Computed values

Calculations on Be2Mn2Al3Ir5Se16 [P2/m] with r2SCAN yield a slope of wavenumber versus pressure for the highest mode at the Brillouin zone centre of 10.50 cm⁻¹ per GPa, a mode Grüneisen parameter γ_i for the highest zone-centre optical mode of 2.32, a pressure-induced shift rate of the highest-frequency Raman peak of 10.50 cm⁻¹ per GPa, a minimum Grüneisen parameter of zone-center modes above 50 cm⁻¹ of -0.60, a bulk modulus B under hydrostatic conditions of 88 GPa and a maximum phonon frequency ω_max at the Gamma point (no NAC) of 398 cm^-1.